DFT results

Task: estimate the DFT-r2SCAN result for bromine on the tellurium site in Cs$_2$PdSeTe (Cm) (1 of 7 replaced).
Answer: calculated HOMO-LUMO energy gap ΔE$_{HL}$ 0.359 eV

Q: What does TM give for a neutral Cr-on-Mn antisite in Mn2Cr3GaS8 (R-3m) (28-atom cell)?
A: The calculated HOMO-LUMO energy gap ΔE$_{HL}$ is 0.000 eV.

Task: estimate the DFT-HSE06 result for a neutral tin self-interstitial in ordered Sn$_{0.1}$Si$_{0.9}$ (I-4) (cell size N$_{atoms}$ = 30).
Answer: calculated HOMO-LUMO energy gap ΔE$_{HL}$ 0.000 eV

Q: What does DFT-HSE06 give for Pb substituting for In (next to 4 As) in In4As3Sb (Pmm2) (1 in 16)?
A: The calculated HOMO-LUMO energy gap ΔE$_{HL}$ is 0.000 eV.

Q: What does HISS give for iron on the nickel site in wolframite-type nickel molybdate (P2/c) (1 of 4 replaced) (remark: not the ground state)?
A: The calculated HOMO-LUMO energy gap ΔE$_{HL}$ is 1.806 eV, the M$_{tot}$ per cell is 10 Bohr magnetons and the maximum spin magnetic moment on a single atom is 3.497 Bohr magnetons.

Q: What does DD-RSH-CAM give for gallium on the cadmium site in cesium tetraiodocadmate (Cs$_2$CdI$_4$) (P2$_1$/m) (1 of 4 replaced)?
A: The calculated HOMO-LUMO energy gap ΔE$_{HL}$ is 2.284 eV, the M$_{tot}$ per cell is 1 Bohr magnetons and the maximum spin magnetic moment on a single atom is 0.318 Bohr magnetons.

Q: What does DFT-PBEsol give for bismuth on the tungsten site in tungsten trioxide (WO$_3$) (P-42$_1$m) (25% Bi substitution)?
A: The calculated HOMO-LUMO energy gap ΔE$_{HL}$ is 0.000 eV.

Task: estimate the DFT-PBEsol result for a neutral indium self-interstitial in ordered In$_{0.625}$Ga$_{0.375}$As$_{0.625}$Sb$_{0.375}$ (Cm) (cell size N$_{atoms}$ = 48).
Answer: calculated HOMO-LUMO energy gap ΔE$_{HL}$ 0.000 eV